Computed values

an isolated pair of neutral Co and Cd atoms, lowest electronic state found, relative to the separate atoms; scalar-relativistic r²SCAN (remark: not checked against measurements); interaction energy at a separation of 0.3 Å 8220.4 eV; interaction energy at a separation of 0.35 Å 5532.7 eV; interaction energy at a separation of 0.4 Å 3848.2 eV; interaction energy at a separation of 0.45 Å 2771.0 eV; interaction energy at a separation of 0.5 Å 2024.5 eV; interaction energy at a separation of 0.6 Å 1064.0 eV
gas-phase dissociation InF3(SMe2) → InF2(SMe2) + F; ωB97M-V//ωB97X-D3(BJ) (remark: not checked against measurements); 0 K bond dissociation energy 4.71 eV
Si-I, As–F defect pair (As_Si–F_i), charge +1, spin 1/2, about Cs symmetry, nucleus: Si with 1 F at 1.84 Å, 2 Si at 2.32 Å and 1 As at 2.40 Å, with the most spin; HSE06 hybrid DFT (remark: this charge is never the stable one; probably depends on the cell's size; the isotropic part lacks core polarization); ²⁹Si isotropic hf coupling (Axx + Ayy + Azz)/3 -163 MHz; A_dip(²⁹Si) (A∥ = A_iso + 2A_dip) -25.1 MHz
freestanding HfO2 membrane with (101) faces and 6 cation layers, derived from the tetragonal P42/nmc polymorph, indexed on a 3.6 × 3.6 × 5.2 Å cell, bare; r²SCAN+rVV10 (remark: not checked against measurements); σ_surf along the 7.13 Å cell vector (tension-positive convention) 6.05 N/m; surface stress perpendicular to the 7.13 Å cell edge (tensile positive) 5.20 N/m; magnitude of the surface shear stress along the 7.13 Å cell edge 0.03 N/m
unsupported slab model of β-Ga2O3(001) built from 6 cation layers of the C2/m crystal, indexed on a 12.2 × 3.0 × 5.8 Å cell, at +2% biaxial strain, bare; r²SCAN on r²SCAN+rVV10 geometries (remark: not checked against measurements); specific surface energy (mean of both faces, relative to the equally strained crystal) 1.48 J/m2; energy relative to the bulk β (C2/m) phase without strain 315.5 meV per cation; energy of the equally strained crystal that it was cut from relative to the bulk β (C2/m) phase without strain 17.5 meV per cation; magnitude of the vacuum potential step across the slab 0.01 eV
hexagonal GaN, Pt interstitial defect (Pt_i), in its lowest form at each charge; HSE06 hybrid DFT (remark: not checked against measurements); lowest eigenvalue of the elastic dipole tensor in charge state 0 (positive for lattice expansion) 24.7 eV; P2 (q = 0), elastic dipole tensor eigenvalue with P1 ≤ P2 ≤ P3 (positive for expansion) 25.2 eV; highest principal component of the elastic dipole tensor, P_max (charge state 0, positive for expansion of the host) 35.0 eV
amorphous In-Ga-Zn oxide (In:Ga:Zn = 1:2:1), O atom (bonded to 2 Ga and 2 Zn at 1.89 to 2.32 Å), defect-free, quenched sample 4; HSE06 on r²SCAN geometries (remark: such values missed their lab check; a learned potential made the glass); C_Q(¹⁷O) 3.02 MHz
cubic BAs in F-43m, O-on-As substitution (O_As), charge +1, O relaxed off the site, no free-carrier scattering, 1e20 defects/cm³; r²SCAN + T-matrix and Boltzmann transport (remark: this method missed its lab check on dopants that give free carriers); κL (300 K, defect mass perturbation only) 234 W/m·K; κL (300 K, defect IFC perturbation only) 98.5 W/m·K